Calculated properties

According to PBEsol, BaInSn4 [P6/mmm] (wavelength: 800, thickness: 10) has a smallest eigenvalue of the plasma frequency tensor of 4.28 eV, a ratio of the second-largest to the largest principal plasma energy of 1, a power reflection coefficient at 800 nm of 74 %, a plasmonic figure of merit −ε′/ε″ at 800 nm of 0.74, a L* of 88 and an a* of 0.00.
At the r2SCAN, for the best-conducting or the mean polarisation level, Y2RuGe2 [C2/m] (wavelength: 633, thickness: 10) (remark: above a zero of ε1 at 0.39 eV that is too damped to count) shows a lowest plasmon energy for the most conductive or the average polarisation of 16.41 eV.
According to HSE06, KThNbO5 [P4/nmm] has a calculated energy band gap of 5.78 eV.
At the r²SCAN level, LiCuO [I4/mmm] shows a largest principal value of the r2SCAN BTE lattice thermal conductivity tensor at room temperature of 8.16 W m⁻¹ K⁻¹, a Λ50 at room temperature (phonon BTE, r2SCAN) of 45.8 nm, an average LTC at room temperature excluding isotope scattering, from r2SCAN Boltzmann transport calculations of 7.72 W m⁻¹ K⁻¹ and a fractional four-phonon contribution to the inverse lifetime of heat-carrying phonons at room temperature from Boltzmann transport theory at the r2SCAN level of 16 %.
According to r²SCAN, CuCdSb [F-43m] has a magnetic moment of 0.00 μ_B/atom.
According to r2SCAN+rVV10, Pb3BeF8 [R3] has an E_form of -2.74 eV per atom.
According to r2SCAN+rVV10, SrNb2WSe6 [P-62m] has a formation energy ΔEcp relative to the most competing phases of 13 meV atom⁻¹.
According to PBEsol, AgBCl4 [I-4] has a position of the strongest Raman peak above 50 cm⁻¹ of 400 cm⁻¹, an absolute Raman efficiency of the dominant line at wavenumbers greater than 50 cm⁻¹ of 59.1 10⁻⁹ per cm and steradian, a total Raman efficiency S_tot for shifts above 50 cm⁻¹ without LO lines of 229.4 10⁻⁹ per cm and steradian, an integrated intensity of the strongest Raman mode normalized to the total spectral area of 26 % and a highest zone-centre vibrational wavenumber excluding the longitudinal-optical (LO) shift of 664 cm⁻¹.